Calculated properties

## the gas-phase protolysis Ir(EtCp)(CO)2 + CH3OH → Ir(CH3O)(CO)2 + EtCpH, EtCpH: 1-ethylcyclopentadiene
ωB97X-D3(BJ) results
Ir–C interatomic distance for the bond that reacts in the first reactant: 2.23 Å
Mayer bond order (MBO) of the reactive Ir–C bond in the first reactant: 1.79
atomic charge of Ir in the first reactant from Hirshfeld population analysis: 0.04 e
length of the reacting H–O bond in the second reactant: 0.96 Å
Mayer's bond order for the reacting hydrogen-oxygen bond in the second-listed reactant: 0.98